Calculated properties

LAK on r²SCAN geometries run on amorphous In-Ga-Zn-O (In:Ga:Zn = 3:2:1), Ga atom (bonded to 4 O; 3.90 Å from the defect) at an O vacancy (charge +2; the missing O was bonded to 2 In, 1 Ga and 1 Zn; nearest metals In at 2.3 Å, In at 2.3 Å, Ga at 2.3 Å, Zn at 2.4 Å and Ga at 3.6 Å) (remark: such values missed their lab check; a learned potential made the glass; includes a lasting rearrangement of the glass) finished: NQCC C_Q for Ga-71 = 19.5 MHz
r2SCAN meta-GGA run on In-Ga-O in the amorphous phase (In:Ga at. ratio 1:2), Ga atom (bonded to 4 O; to 5 O without the defect; 3.68 Å from the defect) at interstitial H (charge -1; as H on metal; nearest metals Ga at 1.6 Å, In at 2.5 Å, Ga at 2.7 Å, Ga at 2.8 Å and In at 3.5 Å) (remark: such values missed their lab check; a learned potential made the glass; usually not the lowest form at this charge; includes a lasting rearrangement of the glass) finished: NQCC C_Q for Ga-71 = 13.6 MHz, η_Q = 0.80
LAK on r²SCAN geometries run on In-Ga-O in the amorphous phase (In:Ga at. ratio 2:1), Ga atom (bonded to 6 O; to 4 O without the defect; 3.72 Å from the defect) at interstitial H (charge -1; as H on metal; nearest metals In at 1.8 Å, In at 2.0 Å, Ga at 2.4 Å, Ga at 3.3 Å and Ga at 3.6 Å) (remark: such values missed their lab check; a learned potential made the glass; usually not the lowest form at this charge) finished: NQCC C_Q for Ga-71 = 18.9 MHz
r2SCAN meta-GGA run on In-Ga-O in the amorphous phase (In:Ga at. ratio 1:5), Ga atom (bonded to 4 O; 3.75 Å from the defect) at an O vacancy with one H 2.9 Å away (charge -1; as H on metal; the missing O was bonded to 4 Ga; the metals nearest to the vacant site are Ga at 1.4 Å, Ga at 1.5 Å, Ga at 2.4 Å, Ga at 3.5 Å and Ga at 3.8 Å) (remark: such values missed their lab check; a learned potential made the glass; metals trap two of the electrons, and in HSE06 such forms are almost never as stable as charge +1) finished: NQCC C_Q for Ga-71 = 32.0 MHz, η_Q = 0.39
r2SCAN meta-GGA run on amorphous In-Ga-Zn-O (In:Ga:Zn = 2:3:1), Ga atom (bonded to 4 O; 3.90 Å from the defect) at an O vacancy holding one H (charge -1; as H on metal; the missing O was bonded to 1 In and 2 Ga; nearest metals In at 1.8 Å, Ga at 1.8 Å, Ga at 2.4 Å, Zn at 2.8 Å and In at 2.9 Å) (remark: such values missed their lab check; a learned potential made the glass; metals trap two of the electrons, and in HSE06 such forms are almost never as stable as charge +1) finished: NQCC C_Q for Ga-71 = 7.2 MHz, η_Q = 0.32
LAK on r²SCAN geometries run on amorphous In-Ga-Zn-O (In:Ga:Zn = 1:2:1), Ga atom (bonded to 4 O at 1.79 to 1.88 Å), pristine structure from quench run 5 (remark: such values missed their lab check; a learned potential made the glass) finished: NQCC C_Q for Ga-71 = -20.9 MHz
r²SCAN with semicore states run on Ga-Zn-O in the amorphous phase (Ga:Zn at. ratio 2:1), Ga atom (bonded to 4 O at 1.82 to 1.92 Å), pristine structure from quench run 5 (remark: such values missed their lab check; a learned potential made the glass; the sign means little, as η is near 1) finished: NQCC C_Q for Ga-71 = -23.0 MHz
LAK on r²SCAN geometries run on amorphous Ga2O3, Ga atom (bonded to 5 O at 1.85 to 2.07 Å), pristine structure from quench run 6 (remark: such values missed their lab check; a learned potential made the glass) finished: NQCC C_Q for Ga-71 = -20.0 MHz